Calculated properties

Task: estimate the r2SCAN+rVV10 result for the reaction HBpin → B(pin)* + H* (HBpin = pinacolborane) on bare (110) face of tungsten (supercell area of 1.13 nm²) (remark: this method missed its lab check on barriers).
Answer: ΔE‡ (from the adsorbed state) 0.08 eV and ETS relative to the separated reactants -2.20 eV

Q: What does transition-state theory on r2SCAN+rVV10 give for the reaction PH3(g) → PH2* + H* (dissociative adsorption) at the two atoms of one dimer (bare Si and bare Si) on otherwise Cl-covered Si(001)-2×1 (2.36 nm² cell) (remark: this method missed its lab check on barriers)?
A: The log10(k/s⁻¹) from the adsorbed state at 400 °C is 8.1, the log10(k/s⁻¹) from the adsorbed state at 600 °C is 9.1, the log10(k/s⁻¹) from the adsorbed state at 800 °C is 9.8 and the log10(k/s⁻¹) from the adsorbed state at 1000 °C is 10.2.

Task: estimate the r2SCAN+rVV10 result for the α-PbO2 phase of TiO2 with 1 barium in place of titanium and 1 oxygen vacancy per 12 formula units (most stable arrangement identified, P1 cell fully relaxed at 0 GPa) (remark: not checked against measurements; the α-PbO2-type cell is probably only metastable; the α-PbO2-type cell is partly reconstructed; the α-PbO2-type cell's phonons weren't tested).
Answer: smallest lattice constant 4.782 Å, middle value of the three lattice constants 4.872 Å, largest unit cell length 5.545 Å, volume per f.u. 32.21 Å^3 and maximum ionic displacement relative to the ideal sites 0.90 Å

Q: What does HISS + transition-state theory with a kT/h prefactor give for a near-interfacial dangling bond on a C atom that replaces a top-layer Si and bonds to three other C atoms in SiO2-covered polar-face 4H-SiC (model 4) (0.9 Å into the 4H-SiC from interface 1, the Si face, (0001), of 4H-SiC against SiO2, total charge -1, reaction: C-H + H in a bond of the channel → bare C + H2) (remark: one path at one site in one model; the bonds that change differ from those named; the same calculation in HSE06 missed its lab check)?
A: The lg(kf/s⁻¹), ZPE-corrected, at 125 °C is -9.3, the lg(kf/s⁻¹), ZPE-corrected, at 400 °C is 0.0, the base-10 logarithm of the reverse rate constant (s⁻¹) including zero-point energy at 125 °C is 7.2 and the base-10 logarithm of the reverse rate constant (s⁻¹) including zero-point energy at 400 °C is 9.8.

Q: What does PBEsol + Boltzmann transport with a constant mean free path give for IrTaTe4 in Pmn2_1, No. 31 (crystal structure from r²SCAN, cell edges a, b, c in order of increasing length) (remark: the same calculation in r2SCAN missed its lab check; without dispersion, so weakly bound layers or chains may lie too far apart; its Fermi surface is small, so slight doping could change this greatly; a component's sign depends on the scattering that is assumed; so anisotropic that a polycrystal's value can lie far from the mean)?
A: The ordinary RH at 295 K (H ∥ a, low-field limit, negative if electron-like) is 178 ×10⁻¹⁰ m³/C, the ordinary Hall coefficient R0 at 295 K in a weak field parallel to b (negative for electron-like carriers) is 118 ×10⁻¹⁰ m³/C, the ordinary Hall resistivity per unit field ρH/B at 295 K for weak B along c (negative for electron-like conduction) is -238 ×10⁻¹⁰ m³/C and the direction-averaged ordinary low-field Hall coefficient RH at 295 K (negative for electrons) is 19.4 ×10⁻¹⁰ m³/C.

Task: estimate the ωB97X-D3(BJ) result for the transition state of the gas-phase silylation Rh(C2H4)2(acac) + Si2H6 → Rh(C2H4)2(SiH3) + SiH3OC(CH3)(CHC(CH3)(O)) (singlet path, step 2 of 2; acac: acetylacetonate).
Answer: imaginary-mode wavenumber (magnitude) 148 1/cm, r(Rh–Si) for the extra bond linking the two reactants 2.51 Å, order of the additional rhodium-silicon bond between the two reacting species from Mayer analysis 0.54 and net Hirshfeld charge on the first reactant moiety 0.17 e

Q: What does DD-r2SCAN give for the vacancy–Sc complex (VGa–ScGa) in wurtzite GaN in P6_3mc, No. 186 (spin-polarized, total moment 2 μB at charge state +1 and 3 μB at charge state 0) (remark: may be a broken-symmetry spin state; the spin is unsure; the pair isn't bound at some charges)?
A: The donor level (+/0) above Ev is 0.87 eV and the donor level (+/0) below Ec is 2.82 eV.

Task: estimate the optB88-vdW//r2SCAN+rVV10 result for the reaction Hf(NEtMe)4 → Hf(NEtMe)3* + NEtMe* (Hf(NEtMe)4 = tetrakis(ethylmethylamido)hafnium) at a full inhibitor layer of ethanol (bound by EtOH → C2H5O* + ½ H2; 4.7 per nm²), less one molecule per cell, on bare (111) face of copper (supercell area of 1.48 nm²) (remark: not checked against measurements; from a constrained structure, not a true saddle; the inhibitors move aside, over an unknown barrier).
Answer: ETS relative to the separated reactants -0.67 eV, ΔE‡ (from the adsorbed state) 0.56 eV and shift of the transition-state energy by the inhibitor, inhibited less uninhibited surface, each at its best site 0.43 eV

Q: What does r2SCAN+rVV10 give for tricarbonyl(trimethylenemethane)ruthenium adsorbed on a full inhibitor layer of trimethoxy(propyl)silane (bound by Si(nPr)(OMe)3 + H* → SiC5H13O2* + CH4O; 2.0 per nm²) on amorphous WO3, OH coverage 4.1 nm⁻² (native WOx model) (supercell area of 1.46 nm²) (remark: not checked against measurements; one patch of a glass that a learned potential made)?
A: The molecular ΔE_ads (negative for binding) is -0.55 eV.

Q: What does HSE06 give for an N dangling bond (backed by three Ga) near the interface of HfO2 on GaN(0001) (1.3 Å into the GaN from interface 2, the N face, (000-1), of GaN against HfO2) (remark: one site in one model; the defect moves or rebonds away from this site)?
A: The net spin moment, q = +1 is 0.00 Bohr magnetons, the distance from the N atom to its nearest bonded neighbor, O, in the +1 charge state is 1.478 Å and the IAO partial charge on N (charge state +1) is -0.47 e.

Task: estimate the HSE06 (partly with r2SCAN force constants) + T-matrix and Boltzmann transport result for As substituting for Hf (AsHf) in monoclinic HfO2 (-1 charge state, 1 × 10²⁰ defects per cm³, excluding scattering by free carriers, isotropic average) (remark: the same calculation in r2SCAN missed its lab check on dopants that give free carriers; the defect's scattering is probably a little low; the host's anharmonic force constants fit less well than usual).
Answer: κph at T = 200 K 18.0 W/m-K, κph at T = 400 K 8.79 W/m-K and κph at T = 600 K 6.03 W/m-K

Task: estimate the HSE06 result for titanium adatom on free-standing single-layer 1T-ZrSe2 (remark: depends on the cell's size; not checked against measurements).
Answer: binding energy of the free neutral atom to the sheet (positive if bound) 3.68 eV

Q: What does r2SCAN+rVV10//rev-vdW-DF2 give for the reaction Sc(MeCp)* → Sc* + (MeCp)* on Al/Sc-terminated Al3Sc(111) (remark: the same calculation in rev-vdW-DF2 missed its lab check; a much lower path may exist; DFT didn't follow the whole path)?
A: The activation energy from the adsorbed reactant is 2.44 eV.

Q: What does r2SCAN+rVV10 on rescaled rev-vdW-DF2 geometries give for outward diffusion of S at the Rh(111) surface (1.8 S atoms/nm², from its most stable site 2.15 to 4.3 Å deep to that up to 2.15 Å deep) (remark: not checked against measurements; the slab may have a lower magnetic state; the saddle leads to a state with a displaced host atom)?
A: The overall energy barrier without zero-point correction is 0.77 eV.

Task: estimate the r²SCAN result for S substituting for Si (SSi) in NiSi in Pnma, No. 62.
Answer: relaxation volume V_rel calculated with a supercell of 192 lattice sites 2.2 Å^3, separation between the defect atom and its nearest Ni neighbour 2.19 Å, off-center displacement of the S defect atom 0.08 Å and Q_Bader(S), defect atom -0.65 e

Q: What does PBEsol ΔSCF on r2SCAN+rVV10 geometries give for a Cl atom (bonded to Al of the surface) of reacted SiHCl3 (split into Cl2H2OSi (with OH from the slab, with no bond to the surface) and Cl (on Al)) on a-Al2O3 (7.2 OH/nm²) (adsorption density 0.90 nm⁻²) (remark: its lab check passed, but had no case like this; one small patch, and a learned potential made the glass; the surface is metastable, as it has a lower form; other products may be lower)?
A: The EB(Cl 2p3/2) (adsorbate-free surface E_vac = 0, calibrated to one experimental line) is 203.41 eV.

Task: estimate the ωB97M-V/C-PCM//B3LYP-D4 result for gallium–oxygen bond rupture by the combined action of HF and H3O⁺ in water for the Ga(OH)2(H2O)–OSi(OH)3 cluster representing gallium silicate (3 additional explicit water molecules, 1 M preassociated etchant, incoming ligand binds to the metal first) (remark: this method missed its lab check; includes the metal's uptake of water; the metal may hold too few waters; forms with a further bridge, which can be much lower, were left out).
Answer: ΔG(separated reactants → reactant complex) at 25 °C -27.2 kJ/mol, Gibbs free energy of the first transition state (Ga-F bond formation and H transfer) relative to the separated reactants at 25 °C -11.5 kJ/mol, ΔG for forming the first intermediate, with the bond unbroken and a new non-water ligand on the metal, from the separate reactants at 25 °C -69.0 kJ/mol, Gibbs free energy of the second transition state (H transfer) relative to the separated reactants at 25 °C -20.6 kJ/mol, ΔG of the second intermediate vs. separated reactants (bond intact, new ligand other than H2O on the metal, 25 °C) -36.9 kJ/mol and G_rel of the 3rd TS (Ga-O bond-breaking step, T = 25 °C, zero at isolated reactants) -32.5 kJ/mol

Task: estimate the PBE0-D3(BJ) on r2SCAN+rVV10 geometries result for one HF molecule in Si4O5N2 in non-crystalline form (lowest-energy solute site in one amorphous cell, centred 2.52 Å from the nearest atom of the solute-free host, minimum solute–host separation r(H–O) = 1.62 Å) (remark: not checked against measurements; a learned potential made the glass; for the intact gas, which may also react with the glass).
Answer: insertion energy (from the gas phase, negative when bound) -0.57 eV

Task: estimate the transition-state theory on rev-vdW-DF2//r2SCAN+rVV10 result for the reaction [C2H5O]* + Hf(NMe2)4 → NMe2* + [C2H5O]Hf(NMe2)3 (Hf(NMe2)4 = tetrakis(dimethylamido)hafnium) at a full inhibitor layer of ethanol (bound by EtOH → C2H5O* + ½ H2; 5.7 per nm²), less one molecule per cell, on bare Ru(0001) (1.57 nm² cell, gas at 10 Pa) (remark: not checked against measurements; from a constrained structure, not a true saddle; the top may be a constrained point on the way into the layer; with estimated vibrations).
Answer: decadic logarithm of the rate coefficient in s⁻¹ for reaction out of the adsorbed state at 250 °C -1.4

Task: estimate the r2SCAN+rVV10//rev-vdW-DF2 result for F loss from SiF3I* to give SiF2I* and F* on the Si-terminated (10-11) facet of hexagonal-phase MoSi2 (remark: the same calculation in rev-vdW-DF2 missed its lab check; a lower path, on which other bonds change too, may exist; further bonds break past the saddle).
Answer: activation energy from the adsorbed reactant 1.14 eV and transition-state energy relative to the gas-phase reactant 0.76 eV

Q: What does HISS give for incorporated water (one molecule, as H2O or two hydroxyls) in amorphous In-Ga-Zn-O with [In]:[Ga]:[Zn] = 5:1:3 (at a site beside a void where it rests at charge 0 as two hydroxyls, with O bonded to Zn at 2.03 Å, In at 2.22 Å, In at 2.31 Å, and O bonded to In at 2.13 Å, In at 2.16 Å, In at 2.43 Å, Fermi level at the conduction band minimum, against water vapour) (remark: a learned potential made the glass; not checked against measurements, and a related check on crystals missed; without dispersion; one site in one model)?
A: The formation energy in charge state 0 is -1.64 eV.

Q: What does r²SCAN give for Zr substituting for Ta (ZrTa) in ferroelectric TaLiO3 in R3c, No. 161?
A: The Bader charge of the Zr atom in charge state +3 is 2.65 e and the Bader charge of the Zr atom in charge state -1 is 2.69 e.

Q: What does PBEsol on r2SCAN+rVV10 geometries give for a free-standing Hf0.5Zr0.5O2 slab (parent phase: tetragonal P42/nmc, orientation: (101), cation layers: 5) (indexing cell 3.6 × 3.6 × 5.2 Å, alternate-plane Hf/Zr order, substitution per face: 2 × (2 F for one O) per 45 Å²) (remark: not checked against measurements)?
A: The γ_surf (mean of both faces, relative to the crystal and free HF and H2O at 0 K) is -0.22 J/m^2, the excess energy over the bulk monoclinic (P21/c) polymorph and free HF and H2O molecules at 0 K is 45.2 meV per cation, the parent-crystal ΔE vs. bulk monoclinic (P21/c) is 106.6 meV per cation, the total-energy change per oxygen atom of the bare film replaced by 2 F, with uptake of HF and release of H2O (exothermic if negative) is -2.019 eV and the absolute vacuum-level difference between the two surfaces is 0.02 eV.

Q: What does LAK on r2SCAN geometries give for an H atom (neighbours In at 1.82 Å (which has 4 O), In at 1.99 Å (5 O); nearest O at 2.92 and 2.93 Å) at an O vacancy holding two H (charge +2; as one H on metal and a hydroxyl; the missing O was bonded to 3 In; nearest metals In at 1.8 Å, In at 2.5 Å, In at 2.7 Å, Zn at 3.3 Å and In at 3.5 Å) in amorphous phase of In-Ga-Zn-O with 3:1:1 cation stoichiometry (remark: such values missed their lab check, which had only other elements; a learned potential made the glass)?
A: The electric quadrupole coupling constant C_Q of the ²H nucleus is 0.062 MHz and the electric field gradient asymmetry parameter is 0.23.

Task: estimate the RPBE//rev-vdW-DF2 result for atomic B adsorbed on Ni-terminated δ-Ni2Si(100) (axes b < a < c) (remark: the same calculation in rev-vdW-DF2 missed its lab check).
Answer: formation energy relative to BH3(g) and H2(g) -0.26 eV

Task: estimate the LDA on PBEsol geometries result for randomly placed interstitial N atoms in Mo in Im-3m (3.0 per 100 lattice sites).
Answer: electronic density of states at the Fermi energy, N(EF) 0.65 states/(eV atom)

Q: What does ωB97X-D3(BJ) give for gaseous MoO2Cl(OiPr)⁺ (doublet, cation of: chloro(isopropoxo)dioxomolybdenum) (remark: the ion is at best metastable)?
A: The minimum Mo–O distance between central atom and ligand is 1.649 Å, the longest Mo–O distance from the central atom to a ligand is 1.997 Å, the Mo–Cl separation is 2.211 Å, the smallest angle subtended at molybdenum by its chlorine and oxygen neighbours is 112 °, the largest angle subtended at Mo by Cl and O is 113 ° and the smallest angle subtended at molybdenum by two bonded oxygen atoms is 105 °.

Task: estimate the RPBE//r2SCAN+rVV10 result for the reaction GeH4(g) + Cl* → H* + GeH3Cl(g) (exchange with a surface group; the two bonds swap partners) at a surface Ge atom on Ge(110):Cl (surface supercell of 1.36 nm²) (remark: not checked against measurements; includes a rearrangement after desorption; includes the strain of a crowded layer).
Answer: desorption energy of the gaseous product -2.37 eV

Task: estimate the ωB97M-V//r2SCAN+rVV10 result for the reaction O-[C4H12NSi]* + Mo(NtBu)2(NMe2)2 → O-Mo(NtBu)2(NMe2)* + [C4H12NSi]NMe2 (Mo(NtBu)2(NMe2)2 = bis(tert-butylimido)bis(dimethylamido)molybdenum) at a full inhibitor layer of bis(dimethylamino)dimethylsilane (bound by SiMe2(NMe2)2 + H* → SiC4H12N* + C2H7N; 2.1 per nm²), less one molecule per cell, on a-SiO2 (4.1 OH/nm²) (supercell area of 1.45 nm²) (remark: not checked against measurements; one patch of a glass that a learned potential made; the reference layer relaxed to a lower form; the slab has a lower form).
Answer: ETS relative to the separated reactants 0.47 eV, ΔE‡ (from the adsorbed state) 1.46 eV, energy change of reaction from isolated reactants to adsorbed products -0.68 eV and ΔE, separated reactants → separated products 0.35 eV

Q: What does r2SCAN+rVV10 give for La substituting for Zn (LaZn) in ZnTe in F-43m, No. 216 (remark: this charge state isn't settled)?
A: The La–Zn nearest-neighbour bond length for charge 0 is 2.93 Å, the off-center distance of the La dopant, charge state 0 is 2.04 Å, the La–Zn nearest-neighbour bond length for charge -1 is 2.94 Å and the off-center distance of the La dopant, charge state -1 is 1.21 Å.

Task: estimate the ωB97M-V//ωB97X-D3(BJ) result for the dissociative ionization channel e⁻ + MoCl5(SH) → MoCl4(SH)⁺ + Cl + 2e⁻ (gas phase, cation as an ion–neutral complex) (remark: not checked against measurements).
Answer: thermodynamic threshold energy at 0 K 9.13 eV

Q: What does ωB97M-V//ωB97X-D3(BJ) give for gaseous Ti(CH2SiMe3)Cl3 (name: trichloro(trimethylsilylmethyl)titanium) (remark: not checked against measurements)?
A: The vertical IP is 9.98 eV, the EA_v is 1.90 eV, the adiabatic electron affinity is 2.52 eV and the anion vertical electron detachment energy (VEDE) is 2.98 eV.